Calculated properties

| formula | symmetry | theory | volume [Å³ per atom] |
|---|---|---|---|
| GeWO4 | P2_13 | r2SCAN+U | 16.2 |